Calculated properties

Compound & Space group & Functional & Bulk modulus [GPa] & experimental value \\
\hline
Nb$_{2}$OsB$_{2}$ & #128 & r²SCAN & 300 & - \\
Ru$_{4}$Al$_{3}$Ge & #47 & r²SCAN & 228 & - \\
V$_{5}$O$_{12}$ & #14 & r2SCAN+U & 48 & - \\
NdCrO3 & Pnma & r2SCAN+U & 193 & - \\
TiNb$_{2}$C$_{3}$ & #164 & r²SCAN & 295 & - \\
SbI$_{3}$Br$_{2}$Cl$_{6}$ & #2 & r2SCAN+rVV10 & 11 & - \\
Fe$_{5}$Ge$_{2}$ & #166 & r2SCAN+rVV10 & 157 & - \\
La$_{2}$Ni$_{2}$Ge & #71 & r²SCAN & 87 & - \\
K$_{2}$Pb$_{2}$O$_{3}$ & #199 & r2SCAN+rVV10 & 28 & - \\
Th6Mn23-type Hf$_{6}$Co$_{23}$ & - & r²SCAN & 181 & - \\
diamond-cubic Ge & Fd-3m & r2SCAN+rVV10 & 74 & bulk modulus 77 GPa (298 K) \\
Li4RuH5 & I4/m & r²SCAN & 52 & - \\
chromium(V) fluoride & #57 & r2SCAN+U+rVV10 & 18 & - \\
TiMnFe$_{4}$ & #156 & r²SCAN & 96 & - \\
ZrFeAl & Amm2 & r²SCAN & 123 & - \\
CoGa$_{4}$Al & #140 & r²SCAN & 101 & - \\